DFT results

harmonic transition-state theory on optB88-vdW//rev-vdW-DF2 run on surface reaction CH2C* + O* ⟶ CHC* + OH* on the Mo(110) slab (remark: the same calculation in rev-vdW-DF2 missed its lab check on barriers; only an estimate, as no saddle converged) finished: log10 of the site-normalized forward rate constant in s⁻¹ at unit coverages, 200 °C = 1.9, log10 of the site-normalized forward rate constant in s⁻¹ at unit coverages, 300 °C = 3.8, log10 of the site-normalized forward rate constant in s⁻¹ at unit coverages, 400 °C = 5.2, log10 of the backward rate constant in site⁻¹ s⁻¹ at 300 °C and unit coverages = 6.1
harmonic transition-state theory on r2SCAN+rVV10//rev-vdW-DF2 run on reaction cyclo[C(CF3)CHC(CF3)OSiO]* → SiOC(CF3)(CHC(CF3)(O))* on Rh(211) (remark: the same calculation in rev-vdW-DF2 missed its lab check on barriers; the slab's lower magnetic state isn't used) finished: 200 °C forward rate constant, log10(k/s⁻¹) = 6.6, 300 °C forward rate constant, log10(k/s⁻¹) = 7.7, 400 °C forward rate constant, log10(k/s⁻¹) = 8.4, 300 °C reverse rate constant, log10(k/s⁻¹) = 7.9